Computed values

* orthorhombic ScAlN2(010) [wurtzite (10-10)]/fluorite CaF2(111): r²SCAN+rVV10 work of interfacial separation 0.91 J/m², shortest interfacial contact distance 2.32 Å, dipole potential step across the interface 0.24 eV
* ScAg/3C-SiC(100): r²SCAN interface energy E_int 1.15 J/m²
* ZnSe0.5625Te0.4375/In0.5625Al0.4375As0.5625P0.4375, (110) orientation, at the in-plane lattice constant of In0.375Ga0.625As: HSE06 with spin–orbit coupling (remark: this method failed a lab check: barrier for electrons) electron barrier from ZnSe0.5625Te0.4375 into In0.5625Al0.4375As0.5625P0.4375 -0.164 eV
* C-for-Ge substitution at the Al/Ge interface, Al(001) on Ge(001), 1.55×10¹⁴ atoms/cm²: r²SCAN (remark: another sort of site lies lower; an idealized interface; this method failed its lab check) energy change on moving the impurity from the main interface site to a substitutional site in the germanium interior 0.99 eV, energy change on moving the solute from the main interface site to a substitutional site in the 6th Ge atomic layer 0.97 eV, energy difference ΔE (substitutional site in the 3rd Ge atomic plane minus main interfacial site) 0.81 eV, energy at the substitutional site in the second Ge atomic layer relative to the main interface site 0.78 eV, substitutional impurity energy in the first atomic plane of germanium, referenced to the principal interfacial site 0.23 eV, relative energy of the impurity substituting for Ge at the interface, referenced to the main interface site 0.00 eV
* amorphous Si0.9Er0.1O1.67N0.19/GaN insulator-semiconductor interface: r²SCAN (remark: a learned potential made the glass) gate dielectric density 2.884 g cm⁻³, electronic contribution to the insulator's dielectric constant 2.415
* monoclinic Te2O5(001)/cubic CdS(110): r²SCAN+rVV10 work of interfacial separation 0.57 J/m², shortest interfacial contact distance 2.18 Å
* chalcopyrite CuInTe2(110)/chalcopyrite AgAlTe2(110) heterojunction: HSE06 (remark: not checked against measurements) hole barrier from CuInTe2 into AgAlTe2 0.45 eV, electron barrier from AgAlTe2 into CuInTe2 -0.68 eV
* Ti(0001) on CaO(110) (rock salt structure): r²SCAN+rVV10 (remark: this method failed a lab check: a work of adhesion's change between two substrates) work of separation (WoS) 2.73 J/m², adhesion energy Wad (capped at twice the metal's surface energy) 2.73 J/m², θc 82 deg
* Sc3Si5/InP(100): r²SCAN interface energy E_int 0.13 J/m²
* BaTiO3/NaNbO3, (001) orientation, at the in-plane lattice constant of KTaO3: a dielectric-dependent hybrid with spin–orbit coupling hole barrier from BaTiO3 into NaNbO3 0.075 eV, calculated band gap Eg of BaTiO3 3.197 eV, calculated band gap Eg of NaNbO3 3.147 eV
* LaAl0.25Y0.75O3/BaZrO3 on BaZrO3(001): a dielectric-dependent hybrid with spin–orbit coupling (remark: this method failed a lab check: barrier for electrons) electron barrier from LaAl0.25Y0.75O3 into BaZrO3 -1.511 eV
* Pm-3m SmRh(110) on P4/nmm SrHCl(001): r²SCAN+rVV10 (remark: this method failed a lab check: work of separation) work of interfacial separation 0.46 J/m²
* AgCd on top of amorphous Al2O3: r²SCAN (remark: a learned potential made the glass; this method failed a lab check: effective work function on HfO₂) metal gate effective work function 4.033 eV
* Zr5Si3/Ge(110): r²SCAN interface energy E_int 0.08 J/m²
* IrSn on top of amorphous HfO2: r²SCAN with HSE06 band edges (remark: a learned potential made the glass; doubtful) p-type Schottky barrier 3.472 eV
* hexagonal NbSi2(10-11)/TaN(10-11) [P-62m]: r²SCAN+rVV10 work of interfacial separation 2.80 J/m², shortest interfacial contact distance 2.02 Å, contact potential difference V_CPD 0.48 eV
* Hf5Si3/Si(100), with segregated In: r²SCAN with HSE06 band edges (remark: this method failed its lab check) n-type Schottky barrier 0.33 eV, p-type Schottky barrier 0.79 eV
* Al0.75Ga0.25As/Al0.125Ga0.875As, (001) orientation, at the in-plane lattice constant of In0.5Ga0.5P: HSE06 with spin–orbit coupling electron barrier from Al0.75Ga0.25As into Al0.125Ga0.875As -0.185 eV, hole barrier from Al0.75Ga0.25As into Al0.125Ga0.875As -0.370 eV, calculated band gap Eg of Al0.75Ga0.25As 1.975 eV, calculated band gap Eg of Al0.125Ga0.875As 1.421 eV
* film of Cd(0001) on SnO2-terminated BaSnO3(001): r²SCAN+rVV10 (remark: this method failed a lab check: a work of adhesion's change between two substrates) work of separation (WoS) 0.96 J/m², adhesion energy Wad (capped at twice the metal's surface energy) 0.92 J/m², θc 0 deg
* Y3Ge5/diamond(111): r²SCAN with HSE06 band edges (remark: this method failed its lab check) n-type Schottky barrier 4.11 eV, p-type Schottky barrier 1.19 eV
* CsCl-type TbZn(110)/rhombohedral RbSmO2(10-14): r²SCAN+rVV10 (remark: this method failed a lab check: work of separation) work of interfacial separation 1.14 J/m²
* monoclinic V2O5(001)/rhombohedral TlBiS2(0001) heterojunction: r²SCAN+rVV10 with HSE06 band edges hole barrier from V2O5 into TlBiS2 -2.73 eV
* film of Ru(0001) on MgO(001): r²SCAN+rVV10 (remark: this method failed a lab check: a work of adhesion's change between two substrates) work of separation (WoS) 0.85 J/m², adhesion energy Wad (capped at twice the metal's surface energy) 0.85 J/m², θc 137 deg
* tetragonal Fe2B(101) deposited on enargite-type Cu3PSe4(110): r²SCAN+rVV10 with HSE06 band edges (remark: this method failed a lab check: a barrier's change between two metals on one substrate) n-type Schottky barrier 0.62 eV, p-type Schottky barrier 0.45 eV
* antifluorite Na2Te(110)/hexagonal AlN(10-10): r²SCAN+rVV10 work of interfacial separation 1.23 J/m², shortest interfacial contact distance 2.34 Å, dipole potential step across the interface -0.83 eV
* Pm-3m HoHg(110) on I4/m CsAgO(110): r²SCAN+rVV10 with HSE06 band edges (remark: this method failed a lab check: a barrier's change between two metals on one substrate; 4f levels left out) n-type Schottky barrier 0.22 eV, p-type Schottky barrier 2.51 eV
* C49 ZrSi2(010) deposited on cubic BaSnO3(100): r²SCAN+rVV10 with HSE06 band edges (remark: this method failed a lab check: a barrier's change between two metals on one substrate) n-type Schottky barrier -0.68 eV, p-type Schottky barrier 3.27 eV
* YCu2 on ZnS(001): r²SCAN interface energy E_int -1.65 J/m²
* film of Sr(111) on OsO2(110): r²SCAN+rVV10 interfacial separation 1.20 Å
* TiP on α-Ga2O3(0001): r²SCAN interface energy E_int -1.15 J/m²
* Ga on 6H-SiC(000-1): r²SCAN interface energy E_int 1.42 J/m²
* Mo(110) on TaN(001) (rock salt structure): r²SCAN+rVV10 θc 83 deg, interfacial separation 2.10 Å